Calculated properties

* 5-atom Ti cluster on bare TiN(111), ending in Ti, lowest in energy among the heaped or upright isomers: DFT-PBEsol (remark: includes a change of the slab's own moment; the slab's magnetism may be an artefact) min. d(Ti–Ti), intracluster 2.31 angstrom, nearest-neighbour distance to surface Ti 2.37 angstrom, net Bader charge of the cluster -0.39 e, Hirshfeld-partitioned net spin moment on the supported cluster 0.0 Bohr magnetons, E$_{adh}$ (vs. isolated cluster at its as-adsorbed geometry, positive if bound) 13.15 eV